r2SCAN+rVV10 run on isolated Co adatom on 2 ML of pseudomorphic W on Ta(110) (remark: the added element's arrangement is assumed) finished: shortest distance to an W atom at the transition state of the lowest-barrier hop = 2.37 angstrom, perpendicular height at the transition state for the most favourable hop, referenced to the clean surface's highest atom = 1.80 angstrom, q_Bader at the saddle point of the easiest hop = -0.22 e, adatom spin moment magnitude (Hirshfeld) at the lowest-barrier hopping saddle point = 1.90 μB
r2SCAN+rVV10 run on single Pt adatom at a densely packed step edge of W(110) (remark: the slab's magnetism may be an artefact) finished: distance to the closest W atom at the foot of the step = 2.53 angstrom, adatom Bader charge at the step's foot = -0.94 e, Hirshfeld spin moment, absolute value, at the step's foot = 0.01 μB